DFT results

Calculations on Ca₄AsSe₂Cl in I4/mmm with MACE-MPA-0 (machine-learned potential) yield a lowest ω_opt(Γ) (< 0 if imaginary) of 84.49 cm^-1. With SevenNet-l3i5 (machine-learned potential), we obtain for Ta₈AlP₃ in P422 a lowest ω_opt(Γ) (< 0 if imaginary) of 58.32 cm^-1. With SevenNet-l3i5 (machine-learned potential), we obtain for AgTmSe₂ in R3̄m (remark: doubtful: it relaxed to a cell whose proportions differ from the given one's by over 8%) a lowest ω_opt(Γ) (< 0 if imaginary) of 38.78 cm^-1. With PET-OMAD-S (machine-learned potential), we obtain for Y₃Pd₂Cd₄ in C2/m a lowest ω_opt(Γ) (< 0 if imaginary) of 46.56 cm^-1. Calculations on TlAlPo₂ in I4/mcm with PET-MAD-S 1.6 (machine-learned potential) yield a lowest ω_opt(Γ) (< 0 if imaginary) of 19.04 cm^-1. With MACE-MPA-0 (machine-learned potential), we obtain for HfMnGa in I4mm (remark: doubtful: it relaxed to a cell whose proportions differ from the given one's by over 8%) a lowest ω_opt(Γ) (< 0 if imaginary) of 88.33 cm^-1. Calculations on Fe7Co2Al3 in Cm with EAM (force field) yield a lowest ω_opt(Γ) (< 0 if imaginary) of 105.6 cm^-1. With EAM (force field), we obtain for MgNi₂Al in P6₃/mmc a lowest ω_opt(Γ) (< 0 if imaginary) of 100.7 cm^-1. Calculations on Lu5Ru4In in P4/mmm with PET-OMat-S (machine-learned potential) yield a lowest ω_opt(Γ) (< 0 if imaginary) of 34.85 cm^-1. Calculations on Pd₄Ir₄Si₃Ge in I4mm with PBEsol yield a lowest ω_opt(Γ) (< 0 if imaginary) of -47.01 cm^-1. With PET-OMat-S (machine-learned potential), we obtain for Co₃Ni₂ in P3̄m1 a lowest ω_opt(Γ) (< 0 if imaginary) of 44.87 cm^-1. Calculations on Ca2MgAsN in P4/mmm with PBEsol yield a lowest ω_opt(Γ) (< 0 if imaginary) of 56.98 cm^-1. Calculations on V₇Ir in I4/mmm with PET-OMat-S (machine-learned potential) yield a lowest ω_opt(Γ) (< 0 if imaginary) of 148.0 cm^-1. With PET-OMat-S (machine-learned potential), we obtain for NbWGe in P4/nmm a lowest ω_opt(Γ) (< 0 if imaginary) of 93.10 cm^-1. With PET-OMat-S (machine-learned potential), we obtain for MnAu₆Ag₂ in C2/m a lowest ω_opt(Γ) (< 0 if imaginary) of 44.56 cm^-1. With PBEsol, we obtain for BaSrNi₂Rh₄In₈ in P2/m a lowest ω_opt(Γ) (< 0 if imaginary) of 48.49 cm^-1.